DFT results

A surface Ga atom (bonded to 3 O, and to C of the adsorbate; 1.5 Å below the adsorbate-free surface's top heavy atom) beside reacted GaMe3 (split into C2H6Ga (on O) and CH3 (on Ga)) on bare amorphous InGaZnO4 (coverage 0.86 per nm²) was studied in PBEsol ΔSCF on r2SCAN+rVV10 geometries (remark: its lab check passed, but had no case like this; one small patch, and a learned potential made the glass; other products may be lower), where its Ga 2p3/2 CLS relative to the substrate component equals -0.59 eV. A Ga atom (bonded to 3 F, and to O of the surface) of intact adsorbed GaF3 on hydroxylated α-cristobalite SiO₂(101) (single silanols, 4.9 OH/nm²) (coverage 0.61 per nm²) was studied in r2SCAN ΔSCF on r2SCAN+rVV10 geometries (remark: not checked against measurements), where its EB(Ga 2p3/2) − EB(Ga 2p3/2 of Ga bonded to 3 F in gas-phase GaF₃) equals -2.24 eV, its initial-state part of BE(Ga 2p3/2) − BE(2p3/2 of Ga bonded to 3 F in GaF₃ gas) equals -1.23 eV and its screening contribution to the Ga 2p3/2 binding energy shift with respect to Ga bound to 3 F atoms in gaseous GaF₃ equals -1.01 eV.